* RhCo8 (space group I4/mmm), (100) surface, 7.5 Å film: DFT-PBEsol mean distance to the nearest neighbour 2.376 Å, distance between the film's outermost nuclei 6.002 Å, shortest distance between two atoms 2.324 Å
* VIr2Al8 (space group Immm, orthorhombic), (001) face, film thickness 16.6 Å: DFT-r2SCAN mean distance to the nearest neighbour 2.553 Å, distance between the film's outermost nuclei 15.14 Å, shortest distance between two atoms 2.455 Å
* Ba2SrCaS4 (space group P2/m), Se substituting for S (next to 3 Ba, 2 Ca and 1 Sr), 6.25% Se: DFT-HSE06 calculated widest gap near the Fermi level 3.082 eV, calculated gap between filled and empty levels 3.082 eV
* MgAl2Se2Te2 (space group C2, monoclinic): DFT-r2SCAN (remark: doubtful) hole mass (harmonic mean over directions) 0.891 m_e
* Sn2TeSe (space group P4/mmm, tetragonal): SevenNet-l3i5 (machine-learned potential) volume 30.3 Å³/atom
* Mn2Fe3Al3 (space group Immm): DFT-r2SCAN density of states within about 0.4 eV of the Fermi level 0.756 states/eV per atom
* In4SiS4 (space group Cc, monoclinic): DFT-r2SCAN calculated widest gap near the Fermi level 0.787 eV, calculated gap between filled and empty levels 0.787 eV
* Sc4Ir2In (space group R-3m, rhombohedral), neutral vacancy on the scandium sublattice (10-fold site), 49-site supercell: r2SCAN+SOC density of states within about 0.4 eV of the Fermi level 0.591 states/eV per atom
* TiVWSi6 (space group P2, monoclinic): DFT-HSE06 density of states within about 0.4 eV of the Fermi level 0.266 states/eV per atom
* TaNbNi2Pt2 (space group Pmm2): MS-PBEl density of states within about 0.4 eV of the Fermi level 0.649 states/eV per atom
* Sc6Te3SeS2 (space group C2/m, monoclinic): DFT-r2SCAN shortest distance between two atoms 2.571 Å
* HfV3Ga2N2 (space group P3m1, trigonal), carbon replacing nitrogen (next to 3 Hf and 3 V), site fraction 1/8: DFT (LDA) (remark: doubtful: it includes the strain energy of another functional's geometry) substitution energy 2.32 eV
* Mg4FeRh5 (space group P4/mmm, tetragonal): MACE-MPA-0 (machine-learned potential) elastic constant C44 75.24 GPa, Poisson's ratio (Hill average) 0.282, longitudinal speed of sound in a polycrystal 5.314 km/s, transverse speed of sound in a polycrystal 2.928 km/s, elastic Debye temperature 393.8 K
* La2CuZnSi2 (space group P-6m2, hexagonal), neutral vacancy on the lanthanum sublattice, 24-site supercell: DFT-r2SCAN density of states within about 0.4 eV of the Fermi level 0.479 states/eV per atom
* gallium sesquisulfide (space group I41md, tetragonal), cobalt replacing gallium, site fraction 1/16: r2SCAN+rVV10 (remark: doubtful) calculated widest gap near the Fermi level 0.959 eV; vs observed: undoped Ga2S3 (Cc): band gap 3.2 eV
* LaCdInGaAl4 (space group P4mm, tetragonal): WC volume 21.8 Å³/atom
* Hf4NbC2N3 (space group Cm, monoclinic), silicon replacing carbon (site 1 of 2), site fraction 1/6: DFT-PBEsol density of states within about 0.4 eV of the Fermi level 0.297 states/eV per atom
* zincblende zinc(II) oxide, arsenic replacing oxygen, site fraction 1/16: MVS net spin moment of the cell 1 μB, largest spin moment on one atom 0.267 μB
* HfZr3Ir4Ni4 (space group Cm, monoclinic): PET-OMat-S (machine-learned potential) bulk modulus 188 GPa
* potassium calcium chloride (space group Cmcm, orthorhombic), neutral copper at an interstitial site, 30-site supercell: DFT-r2SCAN largest shift of a host atom 0.144 Å
* Sc2InSe (space group P63/mmc): PET-OMAD-S (machine-learned potential) shear modulus (Hill average) 39.29 GPa, Young's modulus (Hill average) 99.99 GPa, elastic constant C11 107.4 GPa, elastic constant C12 47.29 GPa, elastic constant C13 56.80 GPa, elastic constant C33 127.3 GPa
* CaPt7Bi2P2 (space group I4/mmm, tetragonal), cobalt replacing platinum (12-fold site), site fraction 1/14: DFT-r2SCAN density of states within about 0.4 eV of the Fermi level 0.411 states/eV per atom, spin polarisation near the Fermi level -18.11 %, net spin moment of the cell 1.643 μB, largest spin moment on one atom 1.871 μB
* CoPt3Ni3 (space group R3m, rhombohedral): GAM density of states within about 0.2 eV of the Fermi level 1.388 states/eV per atom, spin polarisation near the Fermi level -73.27 %, largest spin moment on one atom 2.017 μB
* Cr3Ir (space group Pm-3n, cubic), aluminum replacing iridium, site fraction 1/8: optB88-vdW density of states within about 0.4 eV of the Fermi level 1.294 states/eV per atom